Simulation summary

DFT (PBEsol) run on TlHF2 (R-3m, No. 166) finished: ΔH_f = -1.7 eV/atom
DFT (r2SCAN) run on KAlSbH (R3m, No. 160) finished: ΔH_f = -0.5 eV/atom
rVV10 run on SnPb2GeSe8 (P2/m, No. 10) finished: ΔH_f = -0.2 eV/atom
r2SCAN+SOC run on Cu2ZnSnSe3Te (Cm) (remark: doubtful: it includes the strain energy of another functional's geometry) finished: ΔH_f = -0.4 eV/atom
DFT (PBEsol) run on Ca2Al2O5 (dicalcium aluminate) (Ima2, No. 46) finished: ΔH_f = -3.1 eV/atom [observed: Ca2Al2O5 (phase not stated): formation enthalpy -704 kcal/mol, or -3.39 eV/atom (298 K)]
DFT (r2SCAN) run on TaNbW8Mo2 (P-1, No. 2) finished: ΔH_f = -0.1 eV/atom
DFT (r2SCAN) run on NbVB8 (C2/m, No. 12) finished: ΔH_f = -0.2 eV/atom
hybrid DFT (HSE06) run on Zr2CrAu (Fm-3m) (remark: doubtful: a missing or small moment may come from starting with too little spin, or none) finished: ΔH_f = 0.2 eV/atom
DFT (r2SCAN) run on TiIrCo2 (P4/mmm, No. 123) finished: ΔH_f = -0.3 eV/atom
DFT (PBEsol) run on Nb2NiPt3 (C2, No. 5) finished: ΔH_f = -0.6 eV/atom
r2SCAN+D3(BJ)-ATM run on In2GaAlAs4 (R3m, No. 160) (remark: doubtful: it includes the strain energy of another functional's geometry) finished: ΔH_f = -0.4 eV/atom
DFT-LDA run on thortveitite-type chromium(II) diphosphate (remark: not the ground state; doubtful: it includes the strain energy of another functional's geometry) finished: ΔH_f = -2.1 eV/atom